[HSE06 on r2SCAN geometries] amorphous In-Ga-Zn oxide (In:Ga:Zn = 2:1:1), Zn atom (bonded to 4 O; 3.32 Å from the defect) at interstitial H (charge -1; as H on metal; nearest metals Zn at 1.6 Å, Ga at 1.8 Å, In at 3.0 Å, In at 3.2 Å and Zn at 3.3 Å) (remark: such values missed their lab check; a learned potential made the glass; usually not the lowest form at this charge): C_Q (e²qQ/h) of ⁶⁷Zn = -19.0 MHz
[ωB97M-V//ωB97X-D3(BJ)] the gas-phase dissociative ionization e⁻ + AlF3(SMe2) → AlF2(SMe2) + F⁺ + 2 e⁻ (remark: not checked against measurements): thermochemical threshold at 0 K = 24.51 eV
[ωB97M-V/SMD//B3LYP-D4] first intermediate in the aqueous cleavage of the Si-N bond of Si(NHSiH3)(NH2)2-NH2 (a cluster model of silicon nitride) by HF with H3O⁺, 3 further explicit waters, etchant at 1 mol/L, its parts already together, associative path; at this point: adduct: Si(central)–N(leaving) Wiberg index = 0.89, IAO atomic charge at the Si centre = 1.73 e, IAO charge on the leaving N = -1.02 e, Si-O Wiberg bond order (new bond) = 0.43
[r²SCAN] hafnium mononitride (space group Fm-3m), H at a vacancy trap on the N sublattice (remark: not checked against measurements): log₁₀(N_vac/N_host) for a trapped H fraction of 0.5 at T = 100 °C = -24.4, log₁₀(N_vac/N_host) for a trapped H fraction of 0.5 at T = 400 °C = -13.7, log₁₀(N_vac/N_host) for a trapped H fraction of 0.5 at T = 800 °C = -8.9
[ωB97M-V//ωB97X-D3(BJ)] gaseous SiCl3(O2CH), name: trichloro(formato)silane: O 2p character of the orbital vacated on vertical ionization = 79 %, Cl 3p character of the orbital vacated on vertical ionization = 10 %, H 1s character of the orbital vacated on vertical ionization = 8 %, r_rms (ionized orbital, vertical ionization) = 1.6 angstrom
[CCSD(T)//PBE0-D3(BJ)] gas-phase reaction Bi(NMe2)3 + NH3 → Bi(NH2)(NMe2)2 + HNMe2 (remark: not checked against measurements; the barrier from the reactants' complex may be much higher): enthalpy of activation at 298 K (one step, relative to separated reactants) = 57.1 kJ/mol
[ωB97M-V/SMD//B3LYP-D4 with no outer waters] aqueous [Ga(C3H5O3)(H2O)4]²⁺, octahedral, singlet, ligand bound by 1 alcohol OH and 1 carboxyl O, protonated at coordinated alcohol O; ligand, in any protonation state: L-lactate: Wiberg index of the gallium–carboxyl oxygen bond = 0.50, Wiberg bond order from Ga to the ligand's alcohol OH = 0.37, smallest Ga–O(water) Wiberg bond index (WBI) = 0.38, maximum Ga–OH₂ Wiberg bond index = 0.40
[LAK on r2SCAN geometries] melt-quenched amorphous InGaZnO4 (quench rate 3 K/ps), O atom (neighbours Ga at 1.83 Å (which has 3 O), Zn at 1.99 Å (4 O), In at 2.11 Å (5 O); 2.91 Å from the defect) at an O vacancy (charge +1; the missing O was bonded to 1 In, 1 Ga and 2 Zn; nearest metals Ga at 1.9 Å, Zn at 2.0 Å, Zn at 2.3 Å, In at 2.5 Å and Zn at 3.0 Å) (remark: not checked against measurements; a learned potential made the glass; this form is never the stable one in HSE06): Fermi contact coupling A_iso of ¹⁷O = -64.3 MHz, principal ¹⁷O HFCC (smallest in magnitude) = -50.9 MHz, oxygen-17 principal hyperfine parameter A of intermediate magnitude = -51.2 MHz, largest-magnitude principal component of the oxygen-17 hyperfine interaction = -90.7 MHz
[r²SCAN] Se diffusion in bulk fcc Ag (remark: this method missed its lab check): energy of substitutional Se above the most favourable Se configuration there = 0.00 eV, relative energy of the substitutional Se–vacancy pair on Ag sites, referenced to the most stable Se state there = 0.60 eV
[r2SCAN-D4//ωB97X-D3(BJ)] gas-phase dissociative electron attachment e⁻ + GaH(OiPr) → GaH⁻ + OiPr (remark: not checked against measurements): thermochemical threshold at 0 K = 2.19 eV
[ωB97M-V/SMD//B3LYP-D4] the third transition state in the aqueous cleavage of the Si-O bond of Si(OSi(OH)3)2F-OSi(OH)3 (a cluster model of SiO2) by acid hydrolysis with H3O⁺, 3 further explicit waters, etchant at 1 mol/L, associative path; at this point: Si-O breaks and H transfer: Si(central)–O(leaving) Wiberg index = 0.37, IAO atomic charge at the Si centre = 1.97 e, IAO charge on the leaving O = -0.85 e
[transition-state theory on HSE06-D3(BJ)//r2SCAN+rVV10] hydroxylated HfO2 (monoclinic) (-111), 2.3 terminal + 2.3 bridging OH/nm^2, reaction O-HfI3* + H2O → O-HfI2(OH)* + HI (co-reactant's ligand exchange; following O-H* + HfI4 → O-HfI3* + HI; the grafted Hf is bonded to two O and one OH of the surface), in-plane supercell area 1.31 nm² (remark: r2SCAN+rVV10 missed its lab check on barriers; the barrier may be largely the molecule's release from another site; the products lie above the transition state): log10 k (s⁻¹) for barrier crossing from the adsorbed state, 100 °C = -4.0, log10 k (s⁻¹) for barrier crossing from the adsorbed state, 200 °C = -0.3, log10 k (s⁻¹) for barrier crossing from the adsorbed state, 300 °C = 2.1, log10 k (s⁻¹) for barrier crossing from the adsorbed state, 400 °C = 3.9
[CCSD(T)//ωB97X-D3(BJ)] gas-phase dissociation Et2O → CH3CH2OCH2CH2 + H, parent molecule: diethyl ether (remark: not checked against measurements): bond cleavage energy at 0 K = 4.33 eV
[ωB97M-V//r2SCAN+rVV10] fluorinated wurtzite ZnO(10-10), with 11.9 F per nm², reaction Zn* + 2 F* + SiI4(g) → Zn vacancy + ZnFI(g) + SiFI3(g) at a top Zn atom (originally bonded to 4 F and 1 O), 1.34 nm² cell (remark: r2SCAN+rVV10 missed its lab check on which materials etch; the surface is metastable, as it has a lower form): overall reaction energy per removed atom = 1.14 eV
[r2SCAN+rVV10] bare Mo(110), Mo(CO)6 adsorbed on a full inhibitor layer of hexanethiol (bound by HexSH → C6H13* + S* + ½ H2; 2.6 per nm²), 1.54 nm² cell: shortest oxygen–hydrogen distance, from the molecule to an inhibitor = 2.41 angstrom, height of the precursor Mo atom above the topmost heavy atom of the undisturbed layer = -0.2 angstrom, sum of the Bader net atomic charges over the adsorbed molecule = -0.06 e
[LAK on r2SCAN geometries] Ga2O3 in the amorphous phase, O atom (bonded to 3 Ga; 2.84 Å from the defect) at an O vacancy holding one H (charge -1; as H on metal; the missing O was bonded to 4 Ga; nearest metals Ga at 1.2 Å, Ga at 1.5 Å, Ga at 3.2 Å, Ga at 3.4 Å and Ga at 3.4 Å) (remark: such values missed their lab check; a learned potential made the glass; metals trap two of the electrons, and in HSE06 such forms are almost never as stable as charge +1): C_Q(¹⁷O) = 5.42 MHz
[GGA-PBEsol] rhombohedral lanthanum aluminum oxide, Cu_i diffusion, path: the lowest for long-range travel, charge +1 (remark: rough, as the host's stress is far from linear; a rival form or path lies close; an unconfirmed saddle; not checked against measurements): ΔP_min, lowest principal value of the transition-state elastic dipole tensor less the orientational average of the ground-state one (P > 0 for expansion) = 0.0 eV, ΔP_2 (ΔP_1 ≤ ΔP_2 ≤ ΔP_3), principal values of the saddle-point elastic dipole minus the orientation-averaged ground-state dipole, positive = expansive = 2.6 eV, max. principal value of the migration dipole tensor, transition state minus orientational average of the ground state (> 0 for expansion) = 10.4 eV
[r2SCAN ΔSCF on HSE06 geometries] m-HfO2(001) on a-SiO2, Hf atom (bonded to 6 O at 1.92 to 2.20 Å; 5.3 Å from the defect's centre; 1.2 Å into the monoclinic HfO2 from the interface) at interstitial H (charge +1; 1.5 Å into the amorphous SiO2 from the interface) in a stack (remark: atoms' shifts narrowly missed their lab check; one small model of the interface; the frozen core made Hf's shifts 21% too large in test molecules): defect-induced shift in the Hf 4f binding energy of the same atom = 0.23 eV
[LAK with a full core hole on r2SCAN geometries] a-In-Ga-O (cation ratio In:Ga = 1:1), O atom (neighbours Ga at 1.84 Å (which has 4 O), Ga at 1.88 Å (5 O), In at 2.24 Å (5 O); 3.86 Å from the defect) at an O vacancy (charge +2; the missing O was bonded to 2 In and 1 Ga; nearest metals In at 2.1 Å, In at 2.7 Å, Ga at 3.0 Å, Ga at 3.1 Å and Ga at 3.2 Å), 1 eV broadening applied, energy calibrant: measured ZnO peak (remark: such values missed their lab check; a learned potential made the glass; includes a lasting rearrangement of the glass): leading-edge position of the O K-edge XAS at σ_abs = 0.25 Mb = 532.19 eV, centroid energy of the O K-edge absorption spectrum between 528 and 548 eV = 538.77 eV, oxygen K-edge absorption peak energy (1st of 2 peaks) = 534.8 eV, hν at the 2nd of 2 O K-edge absorption maxima = 539.6 eV
[ωB97M-V//ωB97X-D3(BJ)] gas-phase dissociation Rh(hfac)(C2H4)2⁺ → Rh(C2H4)2 + hfac⁺ (rearranged), hfac: hexafluoroacetylacetonato (remark: not checked against measurements): energy of dissociation at 0 K = 6.19 eV
[scalar-relativistic ωB97M-V] isolated neutral He–B atom pair, collision: head-on, energy: CM frame, electronic state: lowest found (remark: not checked against measurements): minimum interatomic separation R_min in a collision at 1000 eV = 0.0920 angstrom
[B2GP-PLYP-D3(BJ)//ωB97X-D3(BJ)] reaction HfF2(OH)(g) → HfF(OH)(g) + F(g) (remark: not checked against measurements): bond cleavage energy at 0 K = 6.66 eV
[transition-state theory on ωB97M-V//r2SCAN+rVV10] non-crystalline SiO2 with 4.1 surface OH groups per square nanometer, reaction [C2H3O2]* + Mo(NtBu)2(NMe2)2 → NMe2* + [C2H3O2]Mo(NtBu)2(NMe2) (Mo(NtBu)2(NMe2)2 = bis(tert-butylimido)bis(dimethylamido)molybdenum) at a full inhibitor layer of acetic acid (bound by AcOH + OH* → C2H3O2* + H2O; 3.4 per nm²), less one molecule per cell,, surface cell area 1.45 nm², p = 10 Pa (remark: not checked against measurements; an unconfirmed saddle; one patch of a glass that a learned potential made; the separated products may be too high; the slab has a lower form; with estimated vibrations): log₁₀ of the net reaction rate per surface site (s⁻¹) at 150 °C, side reactions ignored = -2.0, log₁₀ of the net reaction rate per surface site (s⁻¹) at 250 °C, side reactions ignored = -2.3, log₁₀ of the net reaction rate per surface site (s⁻¹) at 350 °C, side reactions ignored = -2.5
[RPBE//rev-vdW-DF2] C–N bond cleavage in chemisorbed CN, leaving C and N adatoms on W(110): energy barrier for the surface reaction from the adsorbed initial state = 1.49 eV